According to DFT (PBEsol), Zr10Al9C16 [P63/mmc, No. 194] has an energy of formation of -0.61 eV per atom. At the HSEsol level, SrZn(CN2)2 [Ccce, No. 68] shows an energy of formation of -0.47 eV per atom. At the r2SCAN+rVV10 level, PbBi8Se [Imm2, No. 44] shows an energy of formation of -0.08 eV per atom. According to r2SCAN+rVV10, Mo8C15O8N3Cl16 [C2] has an energy of formation of -0.93 eV per atom. According to DFT (r2SCAN), Zn7Ga24O4N26 [Imm2] has an energy of formation of -0.65 eV per atom. According to DFT (r2SCAN), bct-BN has an energy of formation of -1.21 eV per atom. As measured, BN (phase not stated) has a formation enthalpy of -254 kJ/mol (298 K). At the r2SCAN+U level, Mn2TiO6 [P-31m, No. 162] shows an energy of formation of -2.30 eV per atom. At the r2SCAN+D4 level, Cd2TeI2 [R-3m, No. 166] shows an energy of formation of -0.59 eV per atom. At the hybrid DFT (HSE06) level, SrPbLuTaO6 [P21, No. 4] shows an energy of formation of -2.85 eV per atom. At the r2SCAN+rVV10 level, Co2AlGe2 [P-3m1, No. 164] shows an energy of formation of -0.22 eV per atom. According to DFT (r2SCAN), Co4AlSi6P [P-43m, No. 215] has an energy of formation of -0.39 eV per atom. According to r2SCANh, BaPbTi2O6 [P4mm] has an energy of formation of -2.98 eV per atom.